First-principles data

WNbO4 [No. 65]
functional: DFT (r2SCAN)
density of states within about 0.2 eV of the Fermi level: 0.466 states/eV per atom

Cu2PBr [No. 187], external pressure of 6 GPa
functional: PBE+D3(BJ)
volume: 18.1 Å³/atom

SnWS4 [No. 164]
functional: hybrid DFT (HSE06)
remark: doubtful: the step to a band edge, which was taken from another method's bands, may not hold here
calculated band gap: 0.21 eV

ZnMgO2 [No. 156], under biaxial strain of -1.5% in the (0001) plane
functional: DFT-LDA
static dielectric constant: 7.2

NbSiC2 [No. 156]
functional: DFT (PBEsol)
remark: doubtful: it includes the strain energy of another functional's geometry
formation energy: 0.06 eV/atom

Ca2TeSe [No. 99], P4mm configuration, 50% heteroatomic pairs
functional: DFT (PBEsol)
formation energy: -1.81 eV/atom

CuNiSi2 [No. 31]
functional: DFT (PBEsol)
density of states within about 0.2 eV of the Fermi level: 0.398 states/eV per atom

Ga2InSc2Y2N7 [No. 44], under biaxial strain of -1% in the (010) plane
functional: DFT (PBEsol)
hole mass (harmonic mean over directions): 0.506 m_e
energy relative to the unstrained cell: 3.052 meV/atom
mean in-plane stress, positive in tension: -4.228 GPa

ZrHfBa2O6 [No. 225], external pressure of 6 GPa
functional: DFT (PBE)
calculated band gap: 3.38 eV

Co2Fe2N [No. 123], external pressure of 5 GPa
functional: DFT (PBE)
magnetic moment: 1.57 μB/atom

chalcopyrite GaAgS2 [No. 122], under biaxial strain of +2% in the (001) plane
functional: PET-OMat-S (machine-learned potential)
energy relative to the unstrained cell: 2.907 meV/atom
mean in-plane stress, positive in tension: 1.123 GPa

Rb3CuO2 [R-3c]
functional: PBEsol+U
calculated band gap: 1.67 eV